Calculated properties

formula, space group, functional, E_form [eV atom⁻¹]
Hf3ZrIr4As4, P-43m, PBEsol, -0.88
Ca6TiS8, Fm-3m, r²SCAN, -2.27